First-principles data

- amorphous HfO2 with 6.7 F atoms/nm², surface Hf atom (bonded to 5 O and F, and to N of the adsorbate; 3.3 Å below the adsorbate-free surface's top heavy atom) beside intact adsorbed HfCp(NMe2)3, surface concentration Γ = 0.84 nm⁻²: r2SCAN ΔSCF on r2SCAN+rVV10 geometries (remark: its lab check passed, but had no case like this; one small patch, and a learned potential made the glass; the surface is metastable, as it has a lower form; its calibration, in a metal, may not carry over; less sure for a transition metal in a compound) E_B(Hf 4f7/2) (adsorbate-free surface E_vac = 0, calibrated to one experimental line) 22.25 eV